Calculated properties

## Ga2SeS, sheet, two layers, turned 180°, Se over Ga
LDA results
remark: doubtful
electron affinity: 4.26 eV

## tungsten disulfide, freestanding sheet, two monolayers stacked with a 180° twist, sulfur above tungsten
r2SCAN+rVV10 results
electron affinity: 3.96 eV

## gallium telluride, freestanding sheet
LDA results
electron affinity: 4.15 eV

## InGaSSe, sheet, two layers, turned 180°, S over Se
PBE+D3(BJ) results
remark: doubtful
electron affinity: 4.01 eV

## SnSSe, freestanding sheet
PBE+D3(BJ) results
remark: doubtful
electron affinity: 5.03 eV

## AsSbSe2Te, sheet
PBE+D3(BJ) results
remark: doubtful
electron affinity: 4.63 eV

## Bi2SeTe2, freestanding sheet, two monolayers stacked with a 180° twist, tellurium above selenium
r2SCAN results
remark: doubtful
electron affinity: 4.41 eV

## indium monotelluride, freestanding sheet, double layer, interlayer rotation 180°, Te–Te eclipsed across the interface
r2SCAN+D4 results
electron affinity: 3.83 eV

## molybdenum ditelluride, freestanding sheet, bilayer, 180° twist, Te above a hollow site
rev-vdW-DF2 results
electron affinity: 4.02 eV

## SnBiSbS4, sheet, two layers, parallel, S over Sb
LDA results
remark: doubtful
electron affinity: 5.42 eV

## InGaS2, sheet, two layers, parallel, S over S
PBE+rVV10L results
remark: doubtful
electron affinity: 4.93 eV

## WSSe, sheet, two layers, parallel, Se over a hollow
LDA+SOC results
remark: doubtful
electron affinity: 4.90 eV

## tungsten ditelluride, freestanding sheet, bilayer, 0° twist, Te atop Te
PBE results
electron affinity: 3.55 eV

## Zn2AsBr, sheet, two layers, parallel, Br over As
PBE+D3 results
remark: doubtful
electron affinity: 4.02 eV

## ZrSeTe, freestanding sheet, two monolayers stacked with a 180° twist, tellurium above zirconium
PBE results
remark: doubtful
electron affinity: 5.11 eV

## BiSbSe3, freestanding sheet, bilayer, 0° twist, Se atop Sb
r2SCAN+rVV10 results
remark: doubtful
electron affinity: 4.87 eV